Computed values

Li1 O8 Ta3 (#15), partner: Ag(001), face: (0 1 0) by r2SCAN+rVV10 => DFT (r2SCAN+rVV10) work of adhesion to the silver (001) surface 0.51 J m⁻², ratio of work of adhesion to work of cohesion for the interface with Ag(001) (DFT, r2SCAN+rVV10) 0.20, excess energy per unit area of the interface with silver (001) at the r²SCAN+rVV10 level 2.22 J m⁻²
P63/mmc AlTi4N3(0001) grown on Pm-3m MgAu(111) by r2SCAN+rVV10 => work of separation 3.38 J m⁻², shortest interatomic distance across the interface 2.62 Å, contact potential difference (CPD) 0.518 eV
Fd-3m Lu2Ti2O7(110)/F-43m GaAs(110) interface by r2SCAN+rVV10 with HSE06 band edges => E_v(Lu2Ti2O7) - E_v(GaAs) -3.60 eV, E_c(Lu2Ti2O7) - E_c(GaAs) -0.629 eV
P-3m1 Ta2C(01-11) grown on Pnma Ir3Si4(100) by r2SCAN+rVV10 => work of separation 3.58 J m⁻², shortest interatomic distance across the interface 2.15 Å, contact potential difference (CPD) 0.0571 eV
Pm-3m ScPt(111) on P63/mmc WS2(0001) by r2SCAN+rVV10 with HSE06 band edges (remark: this method failed a lab check: a barrier's change between two metals on one substrate) => electron injection barrier 0.459 eV, hole injection barrier 1.05 eV
P4/nmm SrHBr(001)/F-43m InP(100) interface by r2SCAN+rVV10 with HSE06 band edges => E_v(SrHBr) - E_v(InP) -2.08 eV, E_c(SrHBr) - E_c(InP) 1.32 eV
junction between SrHfO3 and PbGe0.5Ti0.5O3, coherently strained to (001)-oriented KNbO3 by a dielectric-dependent hybrid with spin–orbit coupling => E_v(SrHfO3) - E_v(PbGe0.5Ti0.5O3) -1.49 eV, theoretical bandgap of SrHfO3 6.32 eV, theoretical bandgap of PbGe0.5Ti0.5O3 3.04 eV
Fm-3m NdTe(100) on Fm-3m TbTe(100) by r2SCAN+rVV10 => work of separation 0.874 J m⁻², shortest interatomic distance across the interface 3.17 Å, contact potential difference (CPD) 0.153 eV